| Crystal | Case | Method | Remark | Result |
|---|---|---|---|---|
| reaction ZrCp2Cl2* + Al(C2H5)3* → Al(C2H5)3Cl* + ZrCp2Cl* on Al-terminated D023-ZrAl3(110) | - | r2SCAN+rVV10//rev-vdW-DF2 | this method puts whole depositions too far uphill | surface reaction energy ΔE, each adsorbate in its own cell 0.10 eV |
| Ta(CH3)(NH3)Cl2* dissociation into Ta(NH3)Cl2* + CH3* on the nitrogen-terminated (10-11) surface of ε-TaN | - | rev-vdW-DF2 | this method puts whole depositions too far uphill | surface reaction energy ΔE, each adsorbate in its own cell -0.26 eV |
| the reaction Al(iPr-amd)(C2H5)2* → Al(C2H5)2* + iPr-amd* on Al-terminated NiAl(100) | iPr-amd: N,N'-diisopropylacetamidinate | r2SCAN+rVV10//rev-vdW-DF2 | this method puts whole depositions too far uphill; a bond is so stretched that an adsorbate may be little more than its pieces | surface reaction energy ΔE, each adsorbate in its own cell -0.64 eV |
| otherwise adsorbate-free Ge(001)-2×1 at −1.5% in-plane strain | reaction SiH2Cl* → SiHCl* + H* (decomposition of an adsorbed fragment; the group's H moves to a surface Ge atom that is three or more bonds from its site, and its Si atom bonds to a surface Ge atom that is two bonds from its site) at the two atoms of one dimer (Ge-SiH2Cl and Ge-Cl), 2.48 nm² surface cell | r2SCAN+rVV10 | not checked against measurements; the reference surface relaxed to a lower form; the surface rearranged as it relaxed | ΔE_rxn, product at the best site found -0.26 eV |
| bond-breaking step that turns adsorbed AlH2F into adsorbed AlH2 plus fluorine adatom on Al/Ru-terminated RuAl(110) | - | rev-vdW-DF2 | this method puts whole depositions too far uphill | surface reaction energy ΔE, each adsorbate in its own cell 1.52 eV |
| amorphous Zr2Al2O7 | reaction Zr-O + H2 → Zr-H + H-O of one molecule with one Zr-O bond, at one 2.16 Å bond picked as typical, with the attacked Zr bonded to 6 O, and the leaving O to 1 Al and 2 Zr at angles of 117° and 125° to the bond | rev-vdW-DF2 on r2SCAN+rVV10 geometries | the same calculation in r2SCAN+rVV10 missed its lab check on reaction energies; a learned potential made the glass; other bonds change too; the search is unsure in glasses with a metal; the attacked bond doesn't fully break | energy change on reaction, starting from the free gas and the gas-free glass (negative when favoured) 1.76 eV |
| reaction Ni(acac)2* → Ni(CH3C(O)CHC(CH2)O)(acac)* + H* on Ni/Si-terminated NiSi(010) (axes b < a < c) | acac: acetylacetonate | rev-vdW-DF2 | this method puts whole depositions too far uphill | surface reaction energy ΔE, each adsorbate in its own cell -0.51 eV |
| Rh(hfac)(ads) + O(ads) → Rh(CF3C(O)CC(CF3)O)(ads) + OH(ads) on Rh(100) | hfac: hexafluoroacetylacetonate | r2SCAN+rVV10//rev-vdW-DF2 | this method puts whole depositions too far uphill; a bond is so stretched that an adsorbate may be little more than its pieces; a ligand is bound by another atom than usual | surface reaction energy ΔE, each adsorbate in its own cell -0.26 eV |
| amorphous phase of CaMgSi2O6 | reaction Si-O + NH3 → Si-NH2 + H-O of one molecule with one Si-O bond, at one 1.62 Å bond picked for a low transition state, with the attacked Si bonded to 4 O, and the leaving O to 1 Si, 2 Mg and 1 Ca at angles of 77°, 96° and 147° to the bond | rev-vdW-DF2 on r2SCAN+rVV10 geometries | the same calculation in r2SCAN+rVV10 missed its lab check on reaction energies; a learned potential made the glass; other bonds change too; the search is unsure in glasses with a metal; the attacked bond doesn't fully break | energy change on reaction, starting from the free gas and the gas-free glass (negative when favoured) 0.92 eV |
| AlH3Cl* → AlH3* + Cl* on Al/Cu-terminated η2-CuAl(001) (axes b < c < a) | - | r2SCAN+rVV10//rev-vdW-DF2 | this method puts whole depositions too far uphill | surface reaction energy ΔE, each adsorbate in its own cell 0.26 eV |
| Co/Si-terminated CoSi2(110): SiI2OC(CH3)(CHC(CH3)(O))* -> SiIOC(CH3)(CHC(CH3)(O))* + I* | - | r2SCAN+rVV10//rev-vdW-DF2 | not checked against measurements | surface reaction energy ΔE, each adsorbate in its own cell -0.48 eV |
| reaction Mo(C6H6)2* → Mo(cyclo[CCHCHCHCHCH])(C6H6)* + H* on Si-terminated Mo5Si3(110) | - | r2SCAN+rVV10//rev-vdW-DF2 | this method puts whole depositions too far uphill | surface reaction energy ΔE, each adsorbate in its own cell -2.07 eV |
| amorphous phase of GeS2 | reaction Ge-S + H2S → Ge-SH + H-S of one molecule with one Ge-S bond, attack at the Ge of one GeS4 unit, 2.26 Å bond taken as typical, leaving S shared by 2 Ge with a bridging angle of 82° | rev-vdW-DF2 on r2SCAN+rVV10 geometries | the same calculation in r2SCAN+rVV10 missed its lab check on reaction energies; a learned potential made the glass | energy change on reaction, starting from the free gas and the gas-free glass (negative when favoured) 0.15 eV |
| the reaction NH3* → NH2* + H* on Ru(0001) precovered with 6.9 CH3 per nm² | 1.02 nm² cell | optB88-vdW//rev-vdW-DF2 | not checked against measurements | surface reaction energy ΔE, each adsorbate in its own cell 0.27 eV |
| α-Al2O3(0001) bearing 15.3 bridging OH per nm² (hydroxylated) | reaction O-H* + AlHMe2 → O-AlMe2* + H2 (first ligand exchange), 1.37 nm² supercell | r2SCAN+rVV10 | not checked against measurements; other bonds change too | overall reaction energy ΔE (isolated reactants → isolated products) -2.09 eV; reaction energy from isolated reactants to adsorbed products (before desorption) -2.19 eV; E_des of the gas-phase product 0.10 eV |
| the reaction SiHBr3* → SiHBr2* + Br* on Si/Ti-terminated C54-TiSi2(131) (axes a < b < c) | - | RPBE//rev-vdW-DF2 | not checked against measurements | surface reaction energy ΔE, each adsorbate in its own cell -2.06 eV |